Computed values

| compound | symmetry | case | functional | remark | result | experimental value |
|---|---|---|---|---|---|---|
| ilmenite-type sodium metaniobate | - | neutral V_Nb, 40-atom simulation cell | GGA-PBEsol | - | calculated largest spacing between adjacent energy levels near the Fermi level 2.879 eV; calculated energy separation between the highest filled and lowest empty states 0.072 eV | undoped NaNbO3 (perovskite, Pbcm): band gap 3.3 eV |
| plumbous iodide (PbI2) | P63mc | two-dimensional crystal, 4 layers thick | r2SCAN+rVV10 | - | electron affinity 3.77 eV | - |
| Mg2SnSiN4 | I-4 | - | SevenNet-0 (machine-learned potential) | - | Hill-averaged shear modulus GH 72.70 GPa; VRH Young's modulus 185.8 GPa; C11 200.6 GPa; C12 99.23 GPa; C13 116.3 GPa; C33 188.3 GPa | - |
| chalcopyrite copper aluminium ditelluride | - | (110) slab, 8.6 Å thin film | GGA-PBE | - | ionisation energy 5.02 eV | - |
| Cd3F2Br3Cl | Fmm2 | - | LAK | doubtful: it includes the strain energy of another functional's geometry | formation energy -1.61 eV per atom | - |
| FeNiB2 | Amm2 | (010) slab, 4.4 Å thin film | GGA-PBE | - | work function φ 4.70 eV | - |
| O1-cobalt(IV) oxide | P-3m1 | - | LDA (VWN) | - | net magnetic moment μ 0.21 μB per atom | - |
| SiGe | P3m1 | neutral H_i, 32-atom simulation cell | GGA-PBEsol | - | largest displacement of a host atom 0.437 Å | - |
| zirconium silicon sulfide (ZrSiS) | P4/nmm | (100) slab, 3.5 Å thin film | r²SCAN | - | surface formation energy 1.09 J m-2 | - |
| InAlO3 | R3c | - | GGA-PBEsol | - | K0 181 GPa | - |
| Ag2BiNbO6 | R3 | - | MACE-MPA-0 (machine-learned potential) | - | highest phonon frequency at q = 0 for the cell used in the calculation 637.8 cm-1 | - |
| ScTa2V | Pmm2 | - | GGA-PBE | - | lattice parameter a 3.370 Å; cell length b 4.538 Å; lattice parameter c 4.768 Å | - |
| HfPtGe2 | Pmn21 | - | GGA-PBEsol | - | density of electronic states g(E) within roughly 0.2 eV on either side of the Fermi level 0.387 states/eV per atom | - |
| zinc-blende BP | F-43m | (110) surface, 16.0 Å film | GGA-PBEsol | - | surface formation energy 2.21 J m-2 | - |
| CuPt | P4/mmm | (110) slab, 7.8 Å thin film | LDA | doubtful | density of electronic states g(E) within roughly 0.2 eV on either side of the Fermi level 0.870 states/eV per atom | - |
| L10 NiZn | P4/mmm | - | GGA-PBEsol | doubtful: it includes the strain energy of another functional's geometry | formation energy -0.26 eV per atom | - |
| BAlNP | R3m | (11-20) slab, 4.7 Å thin film | WC | - | ionisation energy 5.15 eV | - |
| Sn4S5TeSe2 | Cm | Bi_S (site 4 of 4), 1-in-10 replacement | r²SCAN | - | lattice parameter a 13.55 Å; cell length b 7.732 Å; lattice parameter c 7.799 Å; mean dopant–neighbour distance over the 3 closest atoms 2.884 Å; relative variation of the volume per atom 5.812 % | - |
| Ge6Te5S | - | two-dimensional crystal | PW91 | - | ionisation energy 4.38 eV | - |
| Ba3Al2Si2 | - | film with its surfaces parallel to the (010) planes, approx. thickness 10 Å, La instead of the outermost Ba | r²SCAN | - | density of electronic states g(E) within roughly 0.2 eV on either side of the Fermi level 0.711 states/eV per atom | - |
| Ti4AgCu | P4/mmm | (110) slab, 8.2 Å thin film | r²SCAN | - | density of electronic states g(E) within roughly 0.2 eV on either side of the Fermi level 1.338 states/eV per atom | - |
| In9Al2GaN12 | P31m | - | GGA-PBEsol | - | formation energy referenced to the P3m1 phases of In3AlN4 and In3GaN4 -0.539 meV atom⁻¹ | - |
| HfTiV2O8 | C222 | - | MACE-MPA-0 (machine-learned potential) | - | V/N 12.3 Å³/atom | - |
| InGa3Se4 | P3m1 | neutral V_Se (site 4 of 4), relative to the pure elements, supercell of 32 atoms | r²SCAN | doubtful: it includes the strain energy of another functional's geometry | formation enthalpy 3.34 eV | - |
| Ru2HgSi | P4/mmm | (110) surface, 6.2 Å film | GGA-PBEsol | - | work function φ 4.82 eV | - |
| HfTi3O8 | P2/m | N_O (site 1 of 4), N doping level: 12.5% | MS2 | - | net spin magnetisation per cell 1 μB; largest local spin magnetic moment μ_spin 0.526 μB | - |
| BeCdSSe | R3m | (11-20) slab, 5.8 Å thin film | PBE+D3(BJ) | - | ionisation energy 5.98 eV | - |
| Na2ZnHgAs2 | P-4m2 | - | PET-OMat-S (machine-learned potential) | - | formation energy referenced to the P4/nmm phases of NaZnAs and NaHgAs 31.33 meV atom⁻¹ | - |
| YSc2N3 | Immm | (010) slab, 9.3 Å thin film | LDA | - | ionisation energy 3.34 eV | - |
| CoAl3 | P4/mmm | neutral V_Co, 32-site supercell, μ_Co at the Co-rich limit | MACE-MPA-0 (machine-learned potential) | - | formation enthalpy 0.90 eV | - |
| zincblende gallium monoarsenide | F-43m | (110) slab, 10.2 Å thin film | GGA-PBE | - | calculated energy gap 0.84 eV | bulk GaAs (zincblende, F-43m): band gap 1.43 eV |
| CoFe | Cmmm | (100) slab, 8.3 Å thin film | GGA-PBE | - | density of electronic states g(E) within roughly 0.2 eV on either side of the Fermi level 1.013 states/eV per atom; electron spin polarization in an energy window around EF -66.69 %; largest local spin magnetic moment μ_spin 2.998 μB | - |